Q: What does optB88-vdW//rev-vdW-DF2 give for the reaction CH3OH* → CH3* + OH* on Ru(0001) precovered with 5.9 CH3 per nm² (1.02 nm² cell) (remark: the same calculation in rev-vdW-DF2 missed its lab check on clean surfaces' barriers)?
A: The barrier height from the adsorbed reactant to the transition state is 1.47 eV, the Ea,rev (from separately adsorbed products) is 2.21 eV, the TS energy vs. gas-phase reactant is 0.84 eV and the ΔETS relative to the clean surface (gas-phase reference for both) is -0.04 eV.

Q: What does rev-vdW-DF2 give for Al(CH3)2 adsorbed on the PF3-precovered (3.0 nm⁻²), Al/Rh-terminated RhAl(110) surface (slab cell with a surface area of 1.01 nm²)?
A: The total net Bader charge summed over the adsorbate atoms is 0.90 e, the adsorption-induced work function change is -0.42 eV and the highest harmonic wavenumber of the adsorbate is 3043 cm⁻¹.

Task: estimate the r2SCAN+rVV10 result for Ge(100)-(2×1) with one OH and one H on each dimer, all OH on the same side of the dimer row, after replacing 0.8 OH per nm² by F (1.28 nm² slab cell) (remark: this method missed its lab check on level shifts).
Answer: vacuum potential energy step change from the unmodified surface, relative to the deep-slab potential 0.26 eV

Task: estimate the r2SCAN on HSE06 geometries result for a nearest-neighbor S_Si–Sb_Si pair in elemental silicon (charge 0, spin 1/2, about C3v symmetry, nucleus: Sb with 3 Si at 2.54 Å, part of the defect, 3.87 Å from the atom with the most spin) (remark: the cell is far too small for this state).
Answer: ¹²¹Sb nuclear quadrupole coupling constant 233 MHz and Voronoi atomic spin population ρ 0.007 electrons

Task: estimate the ωB97X-D3(BJ) result for the gas-phase reaction Rh(C5H4CH3)(C6H8) + PH3 → Rh(PH2)(C6H8) + C5H5CH3 (MeCpH: 1-methylcyclopentadiene, chd: 1,3-cyclohexadiene).
Answer: entropy of the singlet transition state relative to the separated reactants at 298 K and 1 bar -151.4 J/(mol K) and ZPVE term in the enthalpy barrier for the singlet channel with respect to infinitely separated reactants -3.2 kJ/mol

Q: What does RPBE on r2SCAN geometries give for Bi-for-Zr substitution in amorphous Ru50Zr50 (averaged over sites) (remark: the same calculation in r2SCAN missed its lab check; a learned potential made the glass; only 1 site gave a value; sites were chosen for an easy hop of the host's atom)?
A: The vacancy-assisted diffusion activation energy measured from the Zr self-diffusion value (difference of migration barriers, less the binding to the vacancy) is -0.41 eV.

Task: estimate the r2SCAN result for a nearest-neighbor F_N–Mn_Ga pair in gallium(III) nitride (Cs geometry, charge q = +1).
Answer: ⟨d(F–Ga)⟩ over 3 Ga neighbors of the defect F 2.149 Å and net integrated spin magnetization 5 μB

Q: What does one-shot HSE06 on r2SCAN+rVV10 orbitals and geometries give for an unsupported 6-cation-layer ZrO2 (101) slab cleaved from the tetragonal P42/nmc phase (Miller indices based on a 3.6 × 3.6 × 5.2 Å unit cell, unpassivated, 2 Sc_Zr + 1 V_O per 45 Å² cell, Sc in the first subsurface cation layer) (remark: the same calculation in r2SCAN+rVV10 missed its lab check; the doped film is only metastable; the doped film is only metastable with the dopants in the middle; includes a rearrangement of a face with the dopants in the middle)?
A: The Sc dopant segregation energy from the center of the film (negative favors segregation) is -0.471 eV per Sc.

Q: What does ωB97M-V//r2SCAN+rVV10 give for the reaction O-GaEt2* + O3 → O-GaEt(CH2CH2-OOOH)* (oxidant's insertion; following O-H* + GaEt3 → O-GaEt2* + C2H6; the grafted Ga is bonded to one O and one OH of the surface) on hydroxylated beta-Ga2O3 (010) surface with 5.8 terminal and 5.8 bridging OH groups per square nanometre (in-plane supercell area 1.37 nm²) (remark: not checked against measurements; a higher saddle may lie on the way; a lower path may exist; one determinant describes ozone poorly)?
A: The transition-state energy relative to the separated reactants is 0.55 eV and the reverse activation energy is 2.99 eV.

Q: What does r2SCAN+rVV10 give for 4H-SiC(0001), with one H on each top Si atom, after replacing 9.2 H per nm² by Br (0.98 nm² cell) (remark: a rebuilt layer, which a real surface needn't reach; on the hexagonally stacked one of this polytype's two terraces)?
A: The avg. Bader partial charge prior to modification, surface Si binding 1 added Br is 2.87 e, the ⟨q_Bader⟩ after modification, surface Si coordinated by 1 added Br is 2.85 e, the average backbond length to C before the modification for surface Si bound to 1 of the added Br (intact backbonds only) is 1.879 Å and the mean bond distance from surface Si carrying 1 added Br to its back-bonded C neighbors, intact bonds, after modification is 1.877 Å.

Task: estimate the r2SCAN+rVV10 result for HCl/hydroxylated m-ZrO2(001), θ(HCl) = 3.7 nm⁻², bridging OH before adsorption 7.5 nm⁻² (1.07 nm² slab cell).
Answer: broken back-bond count per simulation cell 0

Task: estimate the harmonic transition-state theory on optB88-vdW//rev-vdW-DF2 result for the cyclopentadienyl detachment step on Al–Ru-terminated RuAl(110) (Al(N(CH3)2)2(Cp)* → Al(N(CH3)2)2* + (Cp)*) (remark: the same calculation in rev-vdW-DF2 missed its lab check on barriers).
Answer: log10 of the reverse rate constant in s⁻¹ at 300 °C, per site at unit coverages 8.0 and log10 of the reaction probability per gas-surface collision at 300 °C 0.0

Q: What does RPBE + harmonic transition-state theory on rescaled r2SCAN geometries and vibrations give for Ar migration by the interstitial mechanism in TaN (P-6m2) (at rest Ar takes a site of N and pushes that atom out, in the fastest direction, along [001]) (remark: not checked against measurements; the small cell strains the interstitial, raising its energy; a lower, broken-up form of the interstitial isn't counted; the small cell strains the saddle, raising its energy; a lower path may have been missed; most of the impurity would be trapped at vacancies, so a measured diffusivity would be lower; reaching this path from the most stable site may cost more)?
A: The log10 of the diffusion coefficient in m²/s at 100 °C is -39.1, the log10 of the diffusion coefficient in m²/s at 400 °C is -24.8, the log10 of the diffusion coefficient in m²/s at 800 °C is -18.2, the apparent activation energy of the diffusion coefficient at 400 °C is 2.37 eV and the log₁₀ of the diffusivity prefactor in m²/s at 400 °C is -7.0.

Task: estimate the r2SCAN+rVV10 result for the reaction Al-O + HBr → Al-Br + H-O of one molecule with one Al-O bond in Al2SiO5 in the amorphous state (one site picked for a low TS, d(Al–O) = 2.09 Å, CN(attacked Al) = 5 O, CN(leaving O) = 1 Si + 2 Al, angles to the bond at O = 92°, 132°) (remark: this method missed its lab check on reaction energies; a learned potential made the glass; the search is unsure in glasses with a metal).
Answer: product-state energy with the free molecule plus empty glass as the zero of energy (negative = more stable) -0.31 eV

Q: What does r2SCAN give for a Ga atom (bonded to 4 O; 2.66 Å from the defect) at interstitial H (charge -1; as H on metal; nearest metals In at 1.8 Å, In at 2.1 Å, Ga at 2.7 Å, In at 3.2 Å and Ga at 3.4 Å) in amorphous In-Ga-O with In:Ga = 1:1 (remark: such values missed their lab check; a learned potential made the glass; usually not the lowest form at this charge; includes a lasting rearrangement of the glass)?
A: The quadrupole interaction constant C_Q of the ⁷¹Ga nucleus is -10.0 MHz and the quadrupolar asymmetry is 0.40.

Task: estimate the PBE0-D3(BJ)//ωB97X-D3(BJ) result for the gas-phase abstraction Ir(acac)3 + OH → Ir(CH3C(O)CHC(CH2)O)(acac)2 + H2O (acac: acetylacetonate) (remark: the same calculation in ωB97M-V missed its lab check on activation energies).
Answer: activation enthalpy at 298 K relative to the separated reactants on the doublet surface -23.7 kJ/mol